TMS-functionalized α-cristobalite SiO$_2$(101) with 2.4 O-TMS and 2.4 OH per nm², O atom (in C7H6O; bonded to C, and to Si of the surface) of reacted benzaldehyde (turned into C8H9O (with CH3 from the slab, on Si)), surface coverage 0.61 nm⁻² | r²SCAN ΔSCF on r²SCAN+rVV10 geometries (remark: its lab check passed, but had no case like this; one of several forms of this termination; other products may be lower) | core-level O 1s binding energy (from the vacuum level of the adsorbate-free surface, calibrated to one measured line) 536.55 eV | core-level O 1s binding-energy shift (relative to the substrate's own line) -0.72 eV | initial-state part of the O 1s shift (relative to the substrate's own line) -0.49 eV | final-state (screening) part of the O 1s shift (relative to the substrate's own line) -0.23 eV